Calculated properties

AcZnAsO(101) surface (P4/nmm), 7.6 Å film | HSE | nearest-neighbor distance averaged over all atoms 2.447 Å | slab thickness between the outermost nuclei 6.848 Å | separation of the closest pair of atoms 2.385 Å
Sc5Sb4Te(001) surface (I4/m), 11.6 Å film | r²SCAN | nearest-neighbor distance averaged over all atoms 2.880 Å | slab thickness between the outermost nuclei 9.150 Å | separation of the closest pair of atoms 2.825 Å
NbPtSi(110) surface (Pnma), 9.8 Å film | r²SCAN | nearest-neighbor distance averaged over all atoms 2.459 Å | slab thickness between the outermost nuclei 9.007 Å | separation of the closest pair of atoms 2.331 Å
KTlCl2(11-20) surface (R3m), 6.5 Å film | HSE | nearest-neighbor distance averaged over all atoms 2.978 Å | slab thickness between the outermost nuclei 4.699 Å | separation of the closest pair of atoms 2.855 Å
Rb3Li2I5(010) surface (Immm), 9.1 Å film | HSE | nearest-neighbor distance averaged over all atoms 3.177 Å | slab thickness between the outermost nuclei 6.736 Å | separation of the closest pair of atoms 2.731 Å
La6PAs5(010) surface (C2/m), 6.5 Å film | r²SCAN | nearest-neighbor distance averaged over all atoms 3.016 Å | slab thickness between the outermost nuclei 4.313 Å | separation of the closest pair of atoms 2.954 Å
Mg4Pd5Au(110) surface (P4/mmm), 4.5 Å film | r²SCAN | nearest-neighbor distance averaged over all atoms 2.651 Å | slab thickness between the outermost nuclei 2.916 Å | separation of the closest pair of atoms 2.625 Å
ZrCo6Si6(10-11) surface (P6/mmm), 7.3 Å film | GGA-PBEsol | nearest-neighbor distance averaged over all atoms 2.323 Å | slab thickness between the outermost nuclei 6.115 Å | separation of the closest pair of atoms 2.248 Å
CoNi2(001) surface (Immm), 7.3 Å film | GGA-PBEsol | nearest-neighbor distance averaged over all atoms 2.372 Å | slab thickness between the outermost nuclei 5.938 Å | separation of the closest pair of atoms 2.355 Å
Co2AgAl(11-20) surface (P3m1), 6.7 Å film | r²SCAN | nearest-neighbor distance averaged over all atoms 2.440 Å | slab thickness between the outermost nuclei 5.845 Å | separation of the closest pair of atoms 2.293 Å
FeB4(010) surface (Pnnm), 5.3 Å film | GGA-PBEsol | nearest-neighbor distance averaged over all atoms 1.729 Å | slab thickness between the outermost nuclei 4.638 Å | separation of the closest pair of atoms 1.620 Å
Rh5NiIn6(001) surface (P2/m), 13.7 Å film | r²SCAN | nearest-neighbor distance averaged over all atoms 2.706 Å | slab thickness between the outermost nuclei 11.74 Å | separation of the closest pair of atoms 2.629 Å
In2Ga2N3As(11-20) surface (P3m1), 8.9 Å film | r²SCAN | nearest-neighbor distance averaged over all atoms 2.020 Å | slab thickness between the outermost nuclei 8.602 Å | separation of the closest pair of atoms 1.830 Å
YCu4(001) surface (I4/mmm), 4.4 Å film | r²SCAN | nearest-neighbor distance averaged over all atoms 2.485 Å | slab thickness between the outermost nuclei 2.595 Å | separation of the closest pair of atoms 2.408 Å
CaGeSeO6 (P312), (11-20) surface, 4.9 Å film | HSE | nearest-neighbor distance averaged over all atoms 1.761 Å | slab thickness between the outermost nuclei 4.160 Å | separation of the closest pair of atoms 1.624 Å
IrPTe(001) surface (P21/c), 6.0 Å film | r²SCAN | nearest-neighbor distance averaged over all atoms 2.366 Å | slab thickness between the outermost nuclei 4.328 Å | separation of the closest pair of atoms 2.245 Å
Ga4NPAs2(100) surface (I-42m), 10.6 Å film | r²SCAN | nearest-neighbor distance averaged over all atoms 2.137 Å | slab thickness between the outermost nuclei 8.682 Å | separation of the closest pair of atoms 1.897 Å
V5Cr4Zn(110) surface (P4/mmm), 6.2 Å film | r²SCAN | nearest-neighbor distance averaged over all atoms 2.434 Å | slab thickness between the outermost nuclei 4.143 Å | separation of the closest pair of atoms 2.367 Å
Zr2TaSe5Te (Cm), two-dimensional structure, 1 layer | r2SCAN+D3(BJ) | nearest-neighbor distance averaged over all atoms 2.659 Å | vertical height h between the lowest and highest atoms 3.492 Å | unit cell dimension a 3.708 Å | b lattice parameter 19.31 Å
VNi, (110)-oriented film, about 9 Å thick ({100} on the underlying cubic axes), with Pd for the outermost Ni | GGA-PBEsol | nearest-neighbor distance averaged over all atoms 2.485 Å | vertical height h between the lowest and highest atoms 7.327 Å | substituent–host nearest-neighbor distance in the film 2.557 Å
Sb2S3 (P21/c), two-dimensional structure, 1 layer | HSE06+D3 | nearest-neighbor distance averaged over all atoms 2.441 Å | vertical height h between the lowest and highest atoms 2.612 Å | unit cell dimension a 4.647 Å | b lattice parameter 11.87 Å
NiAs-type AlP (P63/mmc), (10-10) surface, 18.6 Å film | r²SCAN | nearest-neighbor distance averaged over all atoms 2.490 Å | slab thickness between the outermost nuclei 17.77 Å | separation of the closest pair of atoms 2.439 Å
HfZr3Nb, (010)-oriented film, about 14 Å thick (on the ordered crystal's own axes), with Sc for the outermost Zr | GGA-PBEsol | nearest-neighbor distance averaged over all atoms 2.849 Å | vertical height h between the lowest and highest atoms 13.49 Å | substituent–host nearest-neighbor distance in the film 2.800 Å
K4NaAt5 (R-3m), (11-20) surface, 7.5 Å film | HSE | nearest-neighbor distance averaged over all atoms 3.496 Å | slab thickness between the outermost nuclei 5.233 Å | separation of the closest pair of atoms 3.219 Å